rev-vdW-DF2 predicts that Al/Co-terminated CoAl(110) with adsorbed CH3C(N)NH2 has a d(N–H) in the adsorbate of 1.03 Å.
rev-vdW-DF2 gives N/Ti-terminated TiN(100) with adsorbed Ti(NH)I4 a d(N–H) in the adsorbate of 1.02 Å.
rev-vdW-DF2 gives Mo(HF)(NH)F3 adsorbed on Mo/N-terminated β-Mo2N(001) a d(N–H) in the adsorbate of 1.02 Å.